Calculated properties

1. Ru(C6H6)(chd) adsorbed on Al-terminated RuAl(100) precovered with 1.9 CH3CH(CH2)CH3 per nm², 1.61 nm² cell, chd: 1,3-cyclohexadiene: optB88-vdW//rev-vdW-DF2 (remark: the same calculation in rev-vdW-DF2 missed its lab check on clean surfaces; it binds differently on the clean surface) shift in adsorption energy vs. the clean surface (positive if weaker) -0.23 eV
2. single titanium atom on the (100) face of gold: transition-state theory on RPBE with r2SCAN+rVV10's prefactor (remark: the same calculation in r2SCAN+rVV10 missed its lab check on barriers; the adatom is metastable, as it's lower once it enters or rearranges the surface; functionals disagree on its spin) site-to-site jump frequency per path along the easiest direction at 25 °C 7.6e-07 s⁻¹, site-to-site jump frequency per path along the easiest direction at 100 °C 0.0046 s⁻¹, site-to-site jump frequency per path along the easiest direction at 250 °C 93 s⁻¹, site-to-site jump frequency per path along the easiest direction at 400 °C 23000 s⁻¹
3. amorphous In-Zn-O with In:Zn = 1:5, In atom (bonded to 6 O; 3.86 Å from the defect) at two interstitial H from a split H2 (charge 0; as one H on metal and a hydroxyl; the metals nearest to either H are Zn at 1.7 Å, Zn at 1.7 Å, Zn at 2.3 Å, Zn at 2.4 Å and Zn at 2.6 Å): r²SCAN (remark: not checked against measurements; a learned potential made the glass; with the core hole its sign may differ) initial-state contribution to the In 1s binding energy shift from the average over In atoms in the defect-free film 0.20 eV, In 1s binding energy shift without final-state effects, relative to the same atom in the absence of the defect 0.20 eV
4. Mo in Im$\bar{3}$m, cubic, Si_Mo–F_Mo pair (with F off-center), supercell of 108 sites, pair distance 2.65 Å, ideal sites 2.73 Å apart, no shared host neighbours, F with 4 neighbouring Mo: r²SCAN excess relaxation volume of the pair over the two separated defects combined 0.7 Å^3, largest shift in position of any host atom 0.08 angstrom, q$_{Bader}$(Si) -0.50 e, shortest Si-Mo interatomic distance 2.60 angstrom, distance of the silicon atom from its nominal lattice position 0.22 angstrom, q$_{Bader}$(F) -0.79 e
5. pre-reaction complex of the gas-phase oxidative addition RuCl2(CO)2 + SiH2Cl2 → RuH(SiHCl2)Cl2(CO)2, singlet: PW6B95-D3(BJ)//ωB97X-D3(BJ) (remark: not checked against measurements) 298 K enthalpy referenced to the isolated reactants -62.0 kJ mol⁻¹
6. F/a-HfO$_2$ at 6.7 F atoms nm⁻², C atom (bonded to 2 H, O and C) of intact adsorbed EtOH, coverage 0.84 × 10¹⁴ cm⁻²: PBEsol ΔSCF on r2SCAN+rVV10 geometries (remark: not checked against measurements; one small patch, and a learned potential made the glass; the surface is metastable, as it has a lower form; a bond of the surface opens) C 1s binding energy shift relative to gas-phase C2H5OH (C bonded to 2 H, O and C) 0.15 eV
7. non-defective O atom near the interface of amorphous Al$_2$O$_3$ on SnO(001), 2.7 Å into the amorphous Al2O3 from interface 1, total charge +1, reaction: O-H → H on another O, sought towards the channel's middle: r2SCAN+rVV10 (remark: one path at one site in one model; only H's modes are counted; not checked against measurements) ZPE correction to the forward barrier (H) -0.139 eV, zero-point correction to the forward migration or reaction barrier for ²H -0.098 eV, zero-point vibrational energy correction to the reverse activation barrier, ordinary hydrogen (¹H) -0.111 eV, zero-point contribution to the barrier of the back reaction with deuterium -0.078 eV, ΔZPE of reaction for H -0.028 eV, ZPE(final state) − ZPE(initial state), D isotope -0.020 eV
8. clean Ir(111) surface, surface Ir atom (bonded to 9 Ir, and to C and Al of the adsorbate; 0.2 Å above the adsorbate-free surface's top heavy atom) beside the adsorbed product of the step AlHMe2 → AlMe2* + H*, coverage 0.98 × 10¹⁴ cm⁻²: r2SCAN on r2SCAN+rVV10 geometries (remark: the product may have lower forms) Bader atomic charge q(Ir) in the electronic ground state -0.12 e, final-state Bader charge of Ir, including the core-hole charge -0.25 e
9. a Si dangling bond (backed by two Si and one O) near the interface of HfO2/SiO2 on Si(001), 0.6 Å into the Si from interface 1, the upper (001) face of Si against SiO2, total charge 0, reaction: Si-H + H2O → Si-OH + H2: RPBE (remark: one path at one site in one model; r2SCAN's zero-point terms may not suit the hybrids; not checked against measurements) energy of the activated complex (ref. charge-neutral passivated site alone and free H$_2$O) 2.12 eV
10. homogeneous gas reaction OsO$_4$ + HF → OsO$_3$(OH)F (addition route): transition-state theory with Eckart tunneling on PW6B95-D3(BJ)//ωB97X-D3(BJ) (remark: not checked against measurements; may be far slower at low pressure) log₁₀[k$_∞$(100 °C)/(cm³ molec⁻¹ s⁻¹)] -25.0, log₁₀[k$_∞$(200 °C)/(cm³ molec⁻¹ s⁻¹)] -22.4, log₁₀[k$_∞$(300 °C)/(cm³ molec⁻¹ s⁻¹)] -20.6, log₁₀[k$_∞$(400 °C)/(cm³ molec⁻¹ s⁻¹)] -19.4
11. gaseous Ta(NEt)I3, name: (ethylimido)triiodotantalum: G0W0@ωB97X-D3(BJ)//ωB97X-D3(BJ) (remark: not checked against measurements) binding energy of occupied level 7, counted from the highest, with levels of like energy grouped 12.1 eV, binding energy of occupied level 8, counted from the highest, with levels of like energy grouped 13.5 eV, binding energy of occupied level 9, counted from the highest, with levels of like energy grouped 14.1 eV, binding energy of occupied level 10, counted from the highest, with levels of like energy grouped 15.5 eV, binding energy of occupied level 11, counted from the highest, with levels of like energy grouped 16.2 eV, binding energy of occupied level 12, counted from the highest, with levels of like energy grouped 19.8 eV
12. AlN(0001) with 3/4 ML of F (1 ML = one per top-layer Al atom), surface Al atom (bonded to 3 N, and to Br of the adsorbate; 1.7 Å below the adsorbate-free surface's top heavy atom) beside reacted HBr (split into Br (on Al) and H (on F)), coverage 1.00 × 10¹⁴ cm⁻²: HSE06 ΔSCF on r2SCAN+rVV10 geometries (remark: its lab check passed, but had no case like this; the slab has an unscreened polarization field; the slab's own field lowers the top's lines by roughly 0.55 eV against the substrate's; other products may be lower) ΔBE(Al 2p3/2) vs. the substrate peak 0.26 eV
13. gaseous Zr(O)H, name: hydridooxozirconium: PBE0-D3(BJ)//ωB97X-D3(BJ) adiabatic electron affinity 1.13 eV
14. SiC in P63mc, 6H polytype, in tension along [10-10], other stresses relaxed: r²SCAN transverse strain ε$_⊥$ orthogonal to [$\bar{1}$2$\bar{1}$0] and the load under an applied tensile strain of 15% -1.1 %, transverse strain ε$_⊥$ orthogonal to [$\bar{1}$2$\bar{1}$0] and the load under an applied tensile strain of 17.5% -1.1 %, transverse strain ε$_⊥$ orthogonal to [$\bar{1}$2$\bar{1}$0] and the load under an applied tensile strain of 18.8% -1.1 %, transverse strain ε$_⊥$ orthogonal to [$\bar{1}$2$\bar{1}$0] and the load under an applied tensile strain of 20% -1.1 %
15. amorphous mixed oxide of indium, gallium and zinc in the atomic proportions 1:3:6, O atom (bonded to 2 In and 2 Zn at 1.98 to 2.33 Å), quenched, defect-free, sample ID 5: r2SCAN with semicore states (remark: such values missed their lab check; a learned potential made the glass) ¹⁷O quadrupolar coupling constant C_Q 3.92 MHz
16. the intermediate in the aqueous cleavage of the Si-Si bond of SiH3-SiH3 (a cluster model of silicon) by F⁻, no further explicit waters, etchant at 1 mol/L, associative path; at this point: adduct: ωB97M-V/SMD//B3LYP-D4 Si–Si(leaving group) Wiberg bond index 0.82, intrinsic atomic orbital (IAO) charge on the Si center 0.71 e, net atomic charge of the leaving Si from IAO population analysis 0.17 e, WBI(Si–F, new bond) 0.34
17. fluorinated bixbyite Y$_2$O$_3$(111), 3.1 bridge-bonded F per nm², recoil ejection of O from the surface, single recoil event of 10.79 eV, O knocked outward at 0° to the surface normal, starting 0.55 Å below the highest atom, 3 O-Y bonds to the substrate, 1.94 nm² supercell at 0 K: r2SCAN molecular dynamics net potential-energy increase ΔE$_p$ after 4.78 fs 0.84 eV, net potential-energy increase ΔE$_p$ after 9.93 fs 2.96 eV, net potential-energy increase ΔE$_p$ after 14.83 fs 4.96 eV, net potential-energy increase ΔE$_p$ after 21.88 fs 6.65 eV, net potential-energy increase ΔE$_p$ after 30.25 fs 7.60 eV, net potential-energy increase ΔE$_p$ after 38.07 fs 8.11 eV
18. CoCp(CO)2 adsorbed on bare rutile TiO2(110), molecularly adsorbed at 0.87 per nm²: r2SCAN+rVV10 E$_{def}$(surface) 0.12 eV, distortion energy of the adsorbate, E$_{dist}$,ads 0.05 eV, adsorbate-surface interaction energy E$_{int}$ at the adsorbed geometry -1.28 eV, dispersion component of the adsorption energy from the nonlocal correlation functional -0.52 eV
19. the reaction CH3OH* → CH3O* + H* on Ru(0001) precovered with 1.3 dmbd per nm², 1.59 nm² cell, dmbd: 2,3-dimethylbutadiene: optB88-vdW//rev-vdW-DF2 (remark: not checked against measurements) ΔE$_{rxn}$ (species adsorbed separately) -0.50 eV
20. diffusion of the pair of substitutional Si and a vacancy on Ni sites along the Σ7 (321)[-111] symmetric tilt grain boundary in CsCl-type NiAl: GGA-PBEsol (remark: not checked against measurements; the defect's lowest form includes an antisite, and might come apart) defect segregation energy with respect to bulk NiAl (negative = bound) -1.20 eV
21. amorphous Ga-Zn oxide (Ga:Zn = 2:1), O atom (bonded to 2 Ga and 1 Zn; 3.09 Å from the defect) at an O vacancy (charge 0; the missing O was bonded to 2 Ga and 1 Zn; nearest metals Ga at 1.4 Å, Ga at 1.7 Å, Zn at 2.3 Å, Ga at 3.1 Å and Ga at 3.1 Å): r²SCAN (remark: such values missed their lab check; a learned potential made the glass) ¹⁷O quadrupolar coupling constant C_Q 5.36 MHz, η$_Q$ 0.47
22. the reaction MoH2Cp2(g) + 4 SiCl4(g) + 4 H2(g) → MoSi2(s) + 2 cyclo[CH(SiCl3)CHCHCHCH](g) + 10 HCl(g): ωB97M(2) with measured sublimation enthalpies and rev-vdW-DF2's formation energy of the solid (remark: the same calculation in ωB97M-V missed its lab check) ΔH$_{rxn}$(298 K) 5.77 eV
23. a-InGaZnO$_4$ at a low density of 5.24 g/cm³, O atom (neighbours Zn at 1.91 Å (which has 3 O), Ga at 1.91 Å (3 O), Zn at 1.92 Å (4 O), Zn at 2.11 Å (4 O); 2.74 Å from the defect) at an O vacancy (charge 0; the missing O was bonded to 1 In, 1 Ga and 1 Zn; nearest metals In at 1.4 Å, Ga at 1.4 Å, Zn at 2.6 Å, Zn at 3.4 Å and Zn at 3.5 Å), smeared by 1 eV, energy axis anchored to the peak position measured for ZnO: r2SCAN with half a core hole (remark: such values missed their lab check; a learned potential made the glass) oxygen K-edge photoabsorption onset (defined by σ reaching 0.25 Mb) 532.21 eV, O K-edge XAS centroid (528–548 eV) 539.05 eV, O K-edge XAS peak position (1st of 4 peaks) 534.9 eV, energy position of oxygen K-edge XANES peak 2 of 4 537.3 eV, O K-edge XANES peak position (peak 3 of 4) 541.8 eV, energy position of peak 4 of 4 in the O K-edge X-ray absorption near-edge structure 544.9 eV
24. diffusion of the pair of substitutional Zr and a vacancy on Si sites along the (211) twin boundary in C11b WSi2: r²SCAN (remark: not checked against measurements; may be too low, as the bulk's cell is small) defect segregation energy with respect to bulk WSi$_2$ (negative = bound) -3.28 eV
25. Zr(cyclo[C(CH2)CHCHCHCH]) adsorbed on Al-terminated D023-ZrAl3(110): RPBE//rev-vdW-DF2 (remark: the same calculation in rev-vdW-DF2 missed its lab check) formation energy w.r.t. Zr(s) + CH$_4$(g) + H$_2$(g) 5.78 eV
26. F/a-SiO$_2$ at 4.1 F atoms nm⁻², C atom (bonded to 3 H and N; one of 4 alike) of intact adsorbed Mo(NtBu)2(NMe2)2, coverage 0.69 × 10¹⁴ cm⁻²: r2SCAN on r2SCAN+rVV10 geometries (remark: one small patch, and a learned potential made the glass; the surface is metastable, as it has a lower form) Bader atomic charge q(C) in the electronic ground state 0.34 e, final-state Bader charge of C, including the core-hole charge -0.77 e, Bader electrons gained by the adsorbate upon core-hole creation (overestimates the charge transfer) 0.04, CLS_max − CLS_min for C 1s over like atoms (initial state) 0.48 eV
27. amorphous In-Ga-O with In:Ga = 1:5, Ga atom (bonded to 5 O; 3.26 Å from the defect) at interstitial H (charge -1; as a hydroxyl; nearest metals Ga at 2.5 Å, In at 2.7 Å, Ga at 2.7 Å, Ga at 2.9 Å and Ga at 2.9 Å): LAK on r2SCAN geometries (remark: such values missed their lab check; a learned potential made the glass; metals trap two of the electrons, and in HSE06 such forms are almost never as stable as charge +1) C_Q (e²qQ/h) of ⁷¹Ga 8.8 MHz
28. clean InP(111)A-2×2, reaction Sb(CH3)3(g) → Sb(CH3)2* + CH3* (dissociative adsorption; Sb(CH3)2 goes to the P atom and CH3 to the In atom) at two bonded surface atoms (bare In and bare P), 1.80 nm² cell: transition-state theory on r2SCAN+rVV10 (remark: this method missed its lab check on barriers; a higher saddle may lie on the way; a spin crossing wasn't calculated; its electronic state is in doubt; the path was followed in a higher electronic state) lg(r/s⁻¹) per free surface site, gas → TS, 1 Torr, 400 °C -7.2, lg(r/s⁻¹) per free surface site, gas → TS, 1 Torr, 550 °C -5.7, lg(r/s⁻¹) per free surface site, gas → TS, 1 Torr, 700 °C -4.7, log10 k$_{ads}$→TS (k in s⁻¹) at 400 °C -0.7, log10 k$_{ads}$→TS (k in s⁻¹) at 550 °C 1.6, log10 k$_{ads}$→TS (k in s⁻¹) at 700 °C 3.2
29. reaction Rh(acac)(cod)(g) + 67/2 O3(g) → Rh(s) + 13 CO2(g) + 67/2 O2(g) + 19/2 H2O(g), acac: acetylacetonate, cod: 1,5-cyclooctadiene: ωB97M-V with measured sublimation enthalpies (remark: this method missed its lab check) ΔH$_{rxn}$(298 K) -136.05 eV
30. Si dangling bond (backed by two Si and one Ge) with added OH near the interface of HfO2/SiO2 on Si0.5Ge0.5(001) strained to Si, distance into Si$_{0.5}$Ge$_{0.5}$ from interface 1: 0.6 Å (upper (001) face of Si$_{0.5}$Ge$_{0.5}$, SiO$_2$ overlayer): HISS (remark: one site in one model; shallow levels aren't counted; a lower structure may be missing; its depth differs with its charge) lowest-energy charge state over the entire Si$_{0.5}$Ge$_{0.5}$ bandgap 0.00 e
31. sapphire (Al$_2$O$_3$), Nb$_{Al}$, total magnetization (μB): 1 for q = +1, 2 for q = 0: HISS (remark: such barriers missed their lab check, and real ones can be far lower) E$_b$,n (classical, CC diagram, q = +1 before capture) 1.73 eV, electron capture barrier from Marcus theory (initial charge state +1) 1.75 eV
32. glassy Ta$_2$O$_5$, reaction Ta-O + HBr → Ta-Br + H-O of one molecule with one Ta-O bond, unreacted host alone, at one 1.89 Å bond selected for a low saddle-point energy, between the attacked Ta (bonded to 5 O) and the leaving O (bonded to 2 Ta, bond angle 160°): r2SCAN+rVV10 (remark: a learned potential made the glass) Bader effective charge of the Ta being attacked 2.93 e, net Bader charge on the departing O -1.16 e